Calculated properties

r²SCAN gives AgYLa2S5 [Cmc21] (T = 300 K) a median mean free path of heat-carrying phonons of 2.8 nm, a median group velocity of heat-carrying phonons of 1.5 km/s and a median relaxation time τ of the heat carriers of 1.9 ps.
r²SCAN gives PtGeTe [P213] (T = 600 K) a median mean free path of heat-carrying phonons of 48 nm, a median group velocity of heat-carrying phonons of 2.4 km/s and a median relaxation time τ of the heat carriers of 20 ps.
r2SCAN+U predicts that VLiO2 [C2/m] (T = 300 K) has a median mean free path of heat-carrying phonons of 13 nm, a median group velocity of heat-carrying phonons of 4.4 km/s and a median relaxation time τ of the heat carriers of 2.9 ps.
r²SCAN predicts that phi-Al10Mn3 (T = 600 K) has a median mean free path of heat-carrying phonons of 13 nm, a median group velocity of heat-carrying phonons of 4.0 km/s and a median relaxation time τ of the heat carriers of 3.0 ps.
r2SCAN+U gives rutile NiF2 [P42/mnm] (at 300 K) a median mean free path of heat-carrying phonons of 24 nm, a median group velocity of heat-carrying phonons of 3.0 km/s and a median relaxation time τ of the heat carriers of 7.1 ps.
r2SCAN+U predicts that MoCrGaO6 [P42nm] (T = 600 K) has a median mean free path of heat-carrying phonons of 13 nm, a median group velocity of heat-carrying phonons of 4.1 km/s and a median relaxation time τ of the heat carriers of 2.1 ps.
r²SCAN predicts that InMg2CuS4 [I-42m] (T = 300 K) has a median mean free path of heat-carrying phonons of 120 nm, a median group velocity of heat-carrying phonons of 2.6 km/s and a median relaxation time τ of the heat carriers of 45 ps.
r²SCAN gives In2MgGeN4 [I-42m] (T = 600 K) a median mean free path of heat-carrying phonons of 110 nm, a median group velocity of heat-carrying phonons of 3.4 km/s and a median relaxation time τ of the heat carriers of 29 ps.